PBEsol ΔSCF on r²SCAN geometries gives B on Si's site next to Sc on Si's site in 4H-SiC (P63mc) (4H polytype, charge 0, on the Si site with 4 C at 1.88 to 1.89 Å, atom: C with 1 B at 1.61 Å, 1 C at 1.84 Å, 2 Si at 1.99 to 2.00 Å and 1 Sc at 2.34 Å, 1.6 Å from the defect) (remark: such values missed their lab check) a C 1s binding energy shift with respect to the corresponding site in the pristine bulk of 1.22 eV and a C 1s core-level binding energy shift relative to the average over C sites in the perfect crystal of 1.20 eV. HSE06 ΔSCF on r²SCAN+rVV10 geometries gives a C atom (bonded to 3 H and Al; C-Al 1.97 Å) of intact adsorbed AlMe3 on α-quartz SiO<sub>2</sub>(10-10) surface with vicinal silanols at 7.6 per square nanometre (coverage 0.76 per nm²) (remark: not checked against measurements) a C 1s BE shift from the vapor-phase AlMe3 value for C with bonds to 3 H and Al of -1.14 eV. PBEsol ΔSCF on r²SCAN+rVV10 geometries gives a C atom (bonded to 2 H, N and C; one of 4 alike) of intact adsorbed Hf(NEtMe)4 on amorphous Al<sub>2</sub>O<sub>3</sub> with a surface OH density of 7.2 nm⁻² (coverage 0.45 per nm²) (remark: not checked against measurements; one small patch, and a learned potential made the glass; the surface is metastable, as it has a lower form; at best metastable, as a reacted form is lower) an E<sub>B</sub>(C 1s) − E<sub>B</sub>(C 1s of C bonded to 2 H, N and C in gas-phase Hf(NEtMe)4) of -0.28 eV. r²SCAN ΔSCF on r²SCAN+rVV10 geometries predicts that a C atom (bonded to H and 2 C) of intact adsorbed pyrrole on p(2×2) asymmetric-dimer reconstruction of clean Ge(100) (coverage 0.78 per nm²) (remark: not checked against measurements; less sure, as electrons probably drifted into a level that the hole pulls down) has a core-level C 1s binding-energy shift (relative to C bonded to H and 2 C in gaseous pyrrole) of -0.33 eV and a final-state (screening) part of the C 1s shift (relative to C bonded to H and 2 C in gaseous pyrrole) of -2.13 eV. HSE06 ΔSCF on r²SCAN+rVV10 geometries predicts that a C atom (bonded to O and 2 C, and to N of the surface; one of 2 alike) of intact adsorbed hexafluoroacetylacetone (enol) on bare (0001)-oriented β-Si<sub>3</sub>N<sub>4</sub> surface (coverage 0.67 per nm²) (remark: not checked against measurements; the surface is metastable, as it has a lower form; at best metastable, as a reacted form is lower) has a core-level C 1s binding-energy shift (relative to C bonded to O and 2 C in gaseous Hhfac, a mean over 2 such atoms) of -0.40 eV. HSE06 ΔSCF on r²SCAN+rVV10 geometries gives a C atom (in C8H18HfO2; bonded to 3 H and C; one of 6 alike) of the adsorbed product of the step O-H* + O-Hf(OtBu)3* → (O)2Hf(OtBu)2* + tBuOH (earlier: Hf(OtBu)4 binds at O-H and loses OtBu as tBuOH) on OH-terminated m-HfO<sub>2</sub>(-111) (terminal OH: 2.3 nm⁻², bridging OH: 2.3 nm⁻²) (coverage 0.76 per nm²) (remark: not checked against measurements; the product may have lower forms) a core-level C 1s binding-energy shift (relative to C bonded to 3 H and C in gaseous Hf(OtBu)4) of -0.36 eV. r²SCAN ΔSCF on HSE06 geometries gives a C atom (bonded to 2 C at 1.64 to 1.65 Å and 1 Si at 1.82 Å; 0.7 Å from the defect's centre; 1.2 Å into the 4H-SiC from the interface) at a Si vacancy (charge -2; 0.7 Å into the 4H-SiC from the interface) in a stack of 4H-SiC(11-20) with an overlayer of SiO<sub>2</sub> (remark: atoms' shifts narrowly missed their lab check; one small model of the interface; atoms move off their sites; not converged with the cell's size) a C 1s core-level shift relative to the same atom in the defect-free structure of -1.15 eV. RPBE ΔSCF on r²SCAN+rVV10 geometries predicts that a C atom (bonded to 3 H and N; C-N 1.47 Å; one of 3 alike) of intact adsorbed Hf(NEtMe)4 on Ru(0001) with a quarter monolayer of atomic oxygen adsorbed at hcp hollows in a (2×2) arrangement (coverage 0.57 per nm²) (remark: not checked against measurements) has a core-level C 1s binding-energy shift (relative to C bonded to 3 H and N in gaseous Hf(NEtMe)4, a mean over 4 such atoms, after adding the adsorbate-free surface's work function) of -0.55 eV.